{"formula": "rhombohedral Ba3 Gd4 O9", "sg": "R3, no. 146", "xc": "GGA-PBE", "formation energy [eV per atom]": -3.1}
{"formula": "tetragonal Be1 F4 Sn1", "sg": "P4/n, no. 85", "xc": "rev-vdW-DF2", "exfoliation energy [meV/Å²]": 24.4}
{"formula": "monoclinic Ni2 Si1 Zn1", "sg": "P21/m, no. 11", "xc": "r²SCAN", "density [g/cm³]": 7.57, "energy above competing phases [meV/atom]": 111, "cohesive energy [eV/atom]": 4.18, "states at Fermi level [per eV per atom]": 0.42}
{"formula": "tetragonal F6 Li1 Ni1 V1", "sg": "P42nm, no. 102", "xc": "r²SCAN", "largest atomic moment [μB]": 1.71, "magnetisation [T]": 0.00}
{"formula": "rhombohedral Li2 O6 Re1 W1", "sg": "R3, no. 146", "xc": "r²SCAN", "density [g/cm³]": 7.84, "energy above competing phases [meV/atom]": 73, "cohesive energy [eV/atom]": 5.69}
{"formula": "orthorhombic Ca1 Mo1 O6 Zr1", "sg": "P21212, no. 18", "xc": "GGA-PBE", "formation energy [eV per atom]": -2.8}
{"formula": "tetragonal F5 Na1 V2", "sg": "I4mm, no. 107", "xc": "r²SCAN+U", "lead of parallel spins over the best other order [meV per magnetic atom]": -363}
{"formula": "trigonal In2 Mg1 S4", "sg": "P3m1, no. 156", "xc": "HSE", "calculated least direct gap [eV]": 0.59}